DFT results

We ran r2SCAN+rVV10 on a ferroelectric Pca2_1 Hf0.5Zr0.5O2(001) film sandwiched between W(110) electrodes under short-circuit conditions (8 cation planes, ordered alloy, coherently strained bcc W, abrupt single-domain, P (vs cubic fluorite) from bottom to top, O_i between cation planes 5 and 6 from the bottom, 1 per 79 Å², neutral cell) (remark: not checked against measurements) and found that its shortest relaxed O–Zr distance from the added O is 2.07 Å, its distance from the added O to the nearest O (after relaxation) is 2.36 Å and its shortest relaxed O–Hf distance from the added O is 2.05 Å.